Calculated properties

fluorine-terminated TiN(111) with fluorine on every site that the next nitrogen layer would occupy, reaction Ru(tmm)(CO)3 → Ru(tmm)(CO)2* + CO (Ru(tmm)(CO)3 = tricarbonyl(trimethylenemethane)ruthenium), 0.93 nm² cell | rev-vdW-DF2//r²SCAN+rVV10 (remark: r2SCAN+rVV10 missed its lab check on barriers; a higher saddle may lie on the way) | activation energy E<sub>a</sub> referenced to the adsorbed state 1.89 eV | apparent activation energy relative to the separated reactants 1.59 eV
Al(CH3CH(CH2)CH3)(acac) adsorbed on Al/Rh-terminated RhAl(110), acac: acetylacetonate | r²SCAN+rVV10//rev-vdW-DF2 (remark: the same calculation in rev-vdW-DF2 missed its lab check) | formation energy referenced to solid Al and gas-phase CH<sub>4</sub>, H<sub>2</sub>O and H<sub>2</sub> 4.60 eV
Cu2O(100) with 5.6 bridging OH per nm² (a model of copper's native oxide), carrying the product of O-H* + RuO4 → O-RuO3(OH)*, reaction RuO3(OH)* + H2 → (RuO3(OH)·H2)* (with its H-H bond parted), 1.43 nm² cell | r²SCAN+rVV10 (remark: not checked against measurements; the precursor's own reaction is doubtful) | activation energy E<sub>a</sub> referenced to the adsorbed state 0.65 eV | apparent activation energy relative to the separated reactants 0.55 eV | reaction energy to the adsorbed products, relative to the separated reactants -2.27 eV
wurtzite AlN (P63mc), interstitial Na, charge +1, no free-carrier scattering, 1e20 defects/cm³ | HSE06 (partly with r²SCAN force constants) + T-matrix and Boltzmann transport (remark: the same calculation in r2SCAN missed its lab check on dopants that give free carriers; the defect's scattering is probably a little low) | mean defect-induced phonon scattering rate at 2 THz 0.24 ns⁻¹ | mean defect-induced phonon scattering rate at 3 THz 1.3 ns⁻¹ | mean defect-induced phonon scattering rate at 4 THz 4.2 ns⁻¹ | mean defect-induced phonon scattering rate at 6 THz 31 ns⁻¹ | mean defect-induced phonon scattering rate at 8 THz 110 ns⁻¹ | mean defect-induced phonon scattering rate at 12 THz 160 ns⁻¹
NaCl-type MgO–BeO superlattice with (110) orientation, 7 and 1 cation planes in turn, stress-free, space group Pm, pseudocubic axes a ≤ b | GGA-PBEsol (remark: not checked against measurements) | a-axis length 4.176 Å | unit cell parameter b 4.176 Å | cell length c 4.228 Å | V<sub>f</sub>.u. 18.43 Å3 | maximum deviation of the cell angles from 90° 0.8 deg
Si(111) with one H on each top Si atom, etch step (*Si)GeH(OH)2 → *SiH + Ge(OH)2(g) (Ge(OH)2 leaving), 1.15 nm² cell | ωB97M-V//r²SCAN+rVV10 with a CCSD(T) cluster correction (remark: not checked against measurements) | ΔE<sub>rxn</sub> before desorption of the products 0.47 eV
SiH<sub>2</sub>N(CH<sub>3</sub>)<sub>2</sub> adsorbed on the Si/Ti-terminated Ti<sub>5</sub>Si<sub>3</sub>(0001) surface | rev-vdW-DF2 (remark: the program warned about an electronic state) | net adsorbate charge (Bader partitioning of the electron density) -0.67 e | change in work function due to adsorption of one adsorbate per 1.44 nm² -0.48 eV | highest harmonic vibrational frequency of the adsorbate 3018 cm-1
tetragonal P42/nmc phase of ZrO<sub>2</sub> with Y on 6.25% of the cation sublattice, 1.56% of O sites vacant for charge compensation and a further 1.56% vacant without compensation, stress-free, one quasi-random Zr30Y2O62 cell | HSE (remark: not checked against measurements) | shortest lattice parameter of the pseudocubic cell 5.087 Å | second-longest pseudocubic lattice parameter 5.096 Å | largest pseudocubic lattice parameter 5.176 Å
fragmentation of adsorbed SiI<sub>3</sub>CH<sub>3</sub> into CH<sub>3</sub> and SiI<sub>3</sub> adspecies on Si-terminated TaSi<sub>2</sub>(10-12) | RPBE//rev-vdW-DF2 (remark: not checked against measurements) | reaction energy with each species adsorbed separately -0.55 eV
Rb2Zn5Sb4 (Cmcm), r2SCAN structure, axes b < a < c | r²SCAN (remark: without dispersion, so weakly bound layers or chains may lie too far apart; its Fermi surface is small, so slight doping could change this greatly; it has a gap, or nearly one, in some functional, so may be no metal) | ⟨v<sub>F</sub>⟩ 4.69 ×10⁵ m/s
Ru-site Al at the [1-10] symmetric tilt Σ3 (112) grain boundary in CsCl-type RuAl, one antisite atom per 0.87 nm² | RPBE (remark: not checked against measurements) | Rice-Wang change in work of separation per antisite atom, with the antisite atom at its most stable site on either fracture surface (negative = embrittling) -1.28 eV
gas-phase dissociative electron attachment e⁻ + HfCl2(OMe) → HfCl2 + OCH3⁻ | CCSD(T)//ωB97X-D3(BJ) (remark: not checked against measurements; spin-contaminated) | thermochemical reaction threshold ΔE(0 K) 3.73 eV